DFT results

compound  symmetry  case  method  remark  result
CuBa₂S₃  No. 174  at 3 GPa  PBEsol  doubtful: the average over energy may be far from the value at the Fermi level itself, and can even change the other way  D(E) averaged from about 0.2 eV below to about 0.2 eV above EF 0.966 states/eV per atom
SnZrSe₂Te₂  -  ultrathin sheet, +4.8% uniaxial strain along a shortest lattice vector  PBEsol  -  D(E) averaged from about 0.2 eV below to about 0.2 eV above EF 0.338 states/eV per atom; uniaxial stress (tension positive) 2.231 N/m